First-principles data

Q: What does DD-RSH-CAM give for an Au interstitial in 2H-tungsten(IV) selenide?
A: The distance from the Au atom to its nearest neighbour, Se (charge +1) is 2.33 Å, the distance from the Au atom to its nearest neighbour, Se (charge 0) is 2.64 Å and the distance from the Au atom to its nearest neighbour, Se (charge -1) is 2.64 Å.